Simulation summary

Task: estimate the rev-vdW-DF2 result for Co(acac)3 adsorbed on Si-terminated CoSi2(111) (acac: acetylacetonate).
Answer: shortest C–Si bond length between adsorbate and surface 2.01 angstrom, shortest C–Co bond length between adsorbate and surface 2.09 angstrom, shortest O–Si bond length between adsorbate and surface 1.76 angstrom, d$_{max}$(C-C) within the adsorbate 1.53 angstrom, maximum Co-O bond length within the adsorbate 1.97 angstrom and maximum C-O bond length within the adsorbate 1.48 angstrom

Q: What does rev-vdW-DF2 give for cyclo[CCHCHCHCH] adsorbed on Si-terminated C54-TiSi2(111) precovered with 8.8 Si per nm² (supercell area of 1.36 nm²)?
A: The shortest C–Si bond length between adsorbate and surface is 1.89 angstrom, the d$_{max}$(C-C) within the adsorbate is 1.48 angstrom and the C–H bond length in the adsorbate is 1.09 angstrom.